## thermal Ru ALD (Ru(cymene)(CHD) + O3) on Ru(10-15), doses: 10 Pa for 2 s then 100 Pa for 10 s, with 5 s purges, chd: 1,3-cyclohexadiene, cymene: p-cymene
a mean-field microkinetic model on RPBE//rev-vdW-DF2 (worse than guessing on published processes) results
remark: this model missed its lab check; every site acts as a step edge in the model; the precursor already loosens a ligand as it lands; the model has no sink for the precursor's carbon, so any that stays limits growth; saturation is unsure, as dense layers rebuild the surface; etching; that may be false, as this functional puts deposition too far uphill; etching may be this functional's error
net number of Ru atoms deposited per unit area per cycle at 200 °C: -0.17 atoms/nm²